According to r²SCAN+rVV10, Cr3SCl7 (space group P3m1, no. 156) (remark: the magnetic order is undecided) has a magnetic moment per atom of 0.82 μ_B/atom.
According to HSE06, PdKF3 (space group I4/mcm, no. 140) has a magnetic moment per atom of 0.00 μ_B/atom.
According to r2SCAN, Be2Y2O5 (space group P-1, no. 2) has a magnetic moment per atom of 0.00 μ_B/atom.
According to PBE0, BeHgRb2F6 (space group Fm-3m, no. 225) has a magnetic moment per atom of 0.00 μ_B/atom.
At the PBE level, Np2Ru2Sn (space group P4/mbm) shows a magnetic moment per atom of 1.14 μ_B/atom.
At the PBE level, La4SbSe3 (space group Pm-3m, no. 221) shows a magnetic moment per atom of 0.00 μ_B/atom.
At the r²SCAN0 level, rock-salt LiCl (space group Fm-3m, no. 225) shows a magnetic moment per atom of 0.00 μ_B/atom.
According to r²SCAN+rVV10, tetragonal SnPtMn2 has a magnetic moment per atom of 0.02 μ_B/atom.
At the PBE level, K2SeO3 (space group P63, no. 173) shows a magnetic moment per atom of 0.00 μ_B/atom.
According to r2SCAN, Pt6Ca2B3 (space group P-6m2, no. 187) has a magnetic moment per atom of 0.00 μ_B/atom.
According to HSE06, TaGaSr2O6 (space group I4/m, no. 87) has a magnetic moment per atom of 0.00 μ_B/atom.
At the r2SCAN level, CuAsO4 (space group C2/c, no. 15) shows a magnetic moment per atom of 0.00 μ_B/atom.
According to r²SCAN+U, FeCsF5 (space group Immm, no. 71) has a magnetic moment per atom of 0.00 μ_B/atom.
At the r2SCAN level, RhBa2NaO6 (space group Imm2, no. 44) shows a magnetic moment per atom of 0.00 μ_B/atom.
According to r2SCAN, Rb4Au5 (space group Pmmm) has a magnetic moment per atom of 0.00 μ_B/atom.
According to r²SCAN+U, CoAsF8 (space group P-1, no. 2) has a magnetic moment per atom of 0.00 μ_B/atom.
At the r²SCAN0 level, Ca2SrF6 (space group P-3m1, no. 164) shows a magnetic moment per atom of 0.00 μ_B/atom.
At the r2SCAN level, ZnNdRbO3 (space group C2/m, no. 12) (remark: 4f moments left out) shows a magnetic moment per atom of 0.00 μ_B/atom.
At the PBE level, WOs2B6 (space group P63/mmc) shows a magnetic moment per atom of 0.00 μ_B/atom.
At the r2SCAN level, Fe2CeC2 (space group Fddd, no. 70) (remark: the magnetic order is undecided) shows a magnetic moment per atom of 0.11 μ_B/atom.
At the r2SCAN level, hexagonal Li3Sb (space group P63/mmc, no. 194) shows a magnetic moment per atom of 0.00 μ_B/atom.
At the r²SCAN+rVV10 level, Ga2BaTe4 (space group I422, no. 97) shows a magnetic moment per atom of 0.00 μ_B/atom.
At the LDA level, MoTi2SbTe6 (space group P-3m1, no. 164) shows a magnetic moment per atom of 0.00 μ_B/atom.
According to r2SCAN, Zr3B2 (space group P63/mmc, no. 194) has a magnetic moment per atom of 0.00 μ_B/atom.